First-principles data

DFT (PBE) predicts that Co21In2Ge6 in Fm-3m has a largest spin moment on one atom of 1.850 μB.